* PbGe2Si2 (space group R3m): GGA-PBEsol elastic constant C33 122.3 GPa, elastic constant C44 32.80 GPa, Poisson's ratio (Hill average) 0.255, longitudinal speed of sound in a polycrystal 4.427 km/s, transverse speed of sound in a polycrystal 2.538 km/s, elastic Debye temperature 288.1 K
* Ti-Cu compound Ti5Cu3 (space group P4/mmm): GGA-PBEsol elastic constant C33 169.7 GPa, elastic constant C44 85.08 GPa, Poisson's ratio (Hill average) 0.332, longitudinal speed of sound in a polycrystal 5.815 km/s, transverse speed of sound in a polycrystal 2.915 km/s, elastic Debye temperature 398.3 K
* CaAuAgGe2 (calcium gold silver germanide) (space group I-4m2): GGA-PBEsol elastic constant C33 141.4 GPa, elastic constant C44 30.99 GPa, Poisson's ratio (Hill average) 0.343, longitudinal speed of sound in a polycrystal 3.839 km/s, transverse speed of sound in a polycrystal 1.878 km/s, elastic Debye temperature 231.7 K
* Ba3PtO4 (barium platinum oxide) (space group I4/mmm): GGA-PBEsol elastic constant C33 115.2 GPa, elastic constant C44 11.36 GPa, Poisson's ratio (Hill average) 0.337